Ti3TaN4 (space group Pm-3m), neutral N vacancy / r2SCAN with the RPA's correction / formation energy of a neutral N vacancy including the random phase approximation correction 2.63 eV
WC-type MoN (space group P-6m2), neutral N vacancy / r2SCAN with the RPA's correction / formation energy of a neutral N vacancy including the random phase approximation correction -0.07 eV
Sc4TiN5 (space group C2/m), neutral N vacancy / r2SCAN with the RPA's correction / formation energy of a neutral N vacancy including the random phase approximation correction 3.95 eV
Sc2YN3 (space group #164), neutral V(N) defect / r2SCAN with the RPA's correction / formation energy of a neutral N vacancy including the random phase approximation correction 2.96 eV